DFT (LDA) run on GaAl₃P₂Bi₂ in R3m, +1.5% equibiaxial strain in (0001) (remark: without LO-TO splitting) finished: highest zone-center phonon = 425 cm-1